Simulation summary

1. c-silicon, complex of zinc at a substitutional site and zinc at a substitutional site, net spin 2 μB at charge 0 and 1 μB at charge -1: r2SCAN + one-dimensional multiphonon theory with HSE06 coupling (remark: the spin is unsure; a lower electronic state was found; from an extrapolated curve; other routes probably dominate; such values missed their lab check badly, and real capture can be far faster) σ_p(T = 300 K) for direct multiphonon capture of a hole at a defect of charge -1 4e-15 cm²
2. 4H-SiC (P63mc), Si on C's site next to interstitial F, on the hexagonal site of C, net spin 1 μB at charge 0 and 0 μB at charge -1: HSE06 + one-dimensional multiphonon theory (remark: one charge is never the lowest (negative U); from an extrapolated curve; other routes probably dominate; near or past the s-wave limit, so it only shows fast capture; such values missed their lab check badly, and real capture can be far faster) σ_p(T = 300 K) for direct multiphonon capture of a hole at a defect of charge -1 8.7e-15 cm², σ_p(T = 150 K) for direct multiphonon capture of a hole at a defect of charge -1 1.2e-14 cm², σ_p(T = 450 K) for direct multiphonon capture of a hole at a defect of charge -1 9.8e-15 cm², direct multiphonon hole capture coefficient at 300 K for the defect in charge state -1 7.9e-08 cm³/s, E_a(σ_p) near 300 K, q = -1 before capture 0.00 eV
3. monoclinic hafnia (P2_1/c), complex of substitutional yttrium on the hafnium site and hydrogen in an interstitial position, net spin 0 μB at charge 0 and 1 μB at charge -1: HISS + one-dimensional multiphonon theory with HSE06 coupling (remark: one charge is never the lowest (negative U); from an extrapolated curve; such values missed their lab check badly, and real capture can be far faster) electron trapping cross-section at 300 K, direct multiphonon mechanism, trap charge 0 before capture 6.6e-16 cm²
4. alpha-quartz silica (P3_221), complex of substitutional carbon on the silicon site and hydrogen in an interstitial position, net spin 0 μB at charge +1 and 1 μB at charge 0, in a metastable form at charge 0: r2SCAN + one-dimensional multiphonon theory with HSE06 coupling (remark: one charge is never the lowest (negative U); one vibration describes it poorly; depends on where the coupling is taken; such values missed their lab check badly, and real capture can be far faster) σ_p(T = 300 K) for direct multiphonon capture of a hole at a defect of charge 0 3.8e-18 cm²